## Li2SrMg2Si2 [R-3m]
r2SCAN meta-GGA results
highest vibration at Γ, without the longitudinal shift: 417 cm⁻¹
lowest optical vibration: 93 cm⁻¹
root-mean-square frequency of the vibrations: 253 cm⁻¹

## tetragonal Zr2N [P4_2/mnm]
r²SCAN, from the Fermi surface results
mean plasma frequency: 3.98 eV

## trigonal Mo2CF2 [P-3m1]
HSE06 hybrid DFT results
computed band gap: 0.82 eV

## rhombohedral Ca2Mg14Ag3 [R-3m], wavelength: 350, thickness: 10
PBEsol, from the optical spectrum results
plasma energy of the free electrons: 4.39 eV